compound & space group & theory & magnetic moment per atom [μB per atom] \\
\hline
CrCeK₂Se₄ & P2/m & r²SCAN+rVV10 & 0.50 \\
Rh5Cu & Cm & r2SCAN meta-GGA & 0.34 \\
Y5Au2In & I4/mcm & r2SCAN meta-GGA & 0.07 \\
La8GaGe5 & I-4 & r2SCAN meta-GGA & 0.04 \\
CoRbTeO₆ & P312 & r²SCAN+U & 0.22 \\
CdWF6 & C2/m & r²SCAN+U+rVV10 & 0.25 \\
CoNi4Pt3 & P4/mmm & r2SCAN meta-GGA & 0.78 \\
NaAm3I8 & R-3m & r²SCAN+rVV10 & 1.67 \\
OsTlCl₅ & P1̄ & r²SCAN+rVV10 & 0.00 \\
AmCrSrBaO₆ & C2/c & r²SCAN+U & 0.00 \\
Al₈Fe₄U & I4/mmm & r2SCAN meta-GGA & 0.16 \\
NpNaF₅ & C2/c & r2SCAN meta-GGA & 0.43 \\
MnCu₂O₅ & C2/m & r²SCAN+U & 0.00 \\
Fe₄WHf & F4̄3m & r2SCAN meta-GGA & 1.52 \\
Ni₃TiSb₂P₆O₂₄ & R3 & r²SCAN+U & 0.06 \\
VNb₃Te₈ & R3̄m & r²SCAN+rVV10 & 0.00 \\
RuAgH₂Cl₈ & P1̄ & r²SCAN+rVV10 & 0.00 \\
Pt₃RhLa₂Si₄ & P4̄m2 & r2SCAN meta-GGA & 0.04 \\
Ti4Pd & I4/mmm & r2SCAN meta-GGA & 0.00 \\
C₁₄H₂₀CoCuN₄O₁₂ & P1̄ & r²SCAN+rVV10 & 0.04 \\
K₂O₂Cl & I4/mmm & r2SCAN meta-GGA & 0.00 \\
CrMoW & P3m1 & r2SCAN meta-GGA & 0.08 \\
SrMn3Al9 & C2/m & r2SCAN meta-GGA & 0.00 \\
Sn₄Ti₆Gd & R3̄m & r2SCAN meta-GGA & 0.05 \\
MgEuF₄ & Cmcm & r2SCAN meta-GGA & 1.17 \\
Mn₃SbTe₃ & P6₃/m & r²SCAN+rVV10 & 0.00 \\
GaCuY₂ & P2₁/m & r2SCAN meta-GGA & 0.04 \\
Mn₂CeGe₄O₁₂ & P4/nbm & r²SCAN+U & 0.00 \\
PtV₁₅ & Pm3̄m & r2SCAN meta-GGA & 0.00 \\
Ti₅CoSe₁₀ & P1̄ & r2SCAN meta-GGA & 0.00 \\
ordered MnFeCoGa₀.₅Al₀.₅ & P4̄m2 & r2SCAN meta-GGA & 0.74 \\
CrGdON & Pca2₁ & r2SCAN meta-GGA & 0.00 \\